DFT results

When B$_{2}$CS [I$\bar{4}$2d] is calculated with r2SCAN meta-GGA, the electronic part of the relative permittivity at the r²SCAN level is 7.43. We ran r2SCAN meta-GGA on stannite CuZn$_{2}$InS$_{4}$ [I$\bar{4}$2m] and found that its electronic part of the relative permittivity at the r²SCAN level is 6.56. We ran r2SCAN meta-GGA on 2H-tungsten(IV) sulfide [P6$_{3}$/mmc] and found that its electronic part of the relative permittivity at the r²SCAN level is 10.66. When WS2 (3R, R3m) is measured, the electronic permittivity is 19 (in the basal plane, 298 K, derived from reflectance at 0.83 um). We ran r2SCAN meta-GGA on PtSi$_{3}$P$_{2}$ [P1] and found that its electronic part of the relative permittivity at the r²SCAN level is 16.28. When Sr-åkermanite (distrontium magnesium disilicate) [P$\bar{4}$2$_{1}$m] is calculated with r2SCAN meta-GGA, the electronic part of the relative permittivity at the r²SCAN level is 2.71. When GeSi7O16 [P3121] is calculated with r2SCAN meta-GGA, the electronic part of the relative permittivity at the r²SCAN level is 2.44. We ran r2SCAN meta-GGA on ordered Sn$_{0.25}$Ge$_{0.5}$Si$_{0.25}$ [I$\bar{4}$2d] and found that its electronic part of the relative permittivity at the r²SCAN level is 16.16. When CsLi$_{2}$BS$_{3}$ [Pnma] is calculated with r2SCAN meta-GGA, the electronic part of the relative permittivity at the r²SCAN level is 3.48. We ran r2SCAN meta-GGA on Y4Ti3O12 [P1] and found that its electronic part of the relative permittivity at the r²SCAN level is 4.68. When Cd(C$_{6}$H$_{6}$PO$_{2}$)Cl·H$_{2}$O [C2/c] is calculated with r2SCAN meta-GGA, the electronic part of the relative permittivity at the r²SCAN level is 2.92. When ZnAlPS [R3m] is calculated with r2SCAN meta-GGA, the electronic part of the relative permittivity at the r²SCAN level is 6.34. We ran r2SCAN meta-GGA on Be$_{2}$Si$_{2}$As$_{3}$P [C2] and found that its electronic part of the relative permittivity at the r²SCAN level is 9.41. We ran r2SCAN meta-GGA on calcium ferrite-type magnesium aluminium oxide [Pnma] and found that its electronic part of the relative permittivity at the r²SCAN level is 3.09. In experiments on MgAl2O4 (Fd-3m), the electronic permittivity is 3 (from n squared). We ran r2SCAN meta-GGA on Sc2GeO5 [C2/c] and found that its electronic part of the relative permittivity at the r²SCAN level is 3.67. When elemental sulfur [R$\bar{3}$] is calculated with r2SCAN meta-GGA, the electronic part of the relative permittivity at the r²SCAN level is 5.23. We ran r2SCAN meta-GGA on YWN$_{2}$ [P$\bar{1}$] and found that its electronic part of the relative permittivity at the r²SCAN level is 21.65.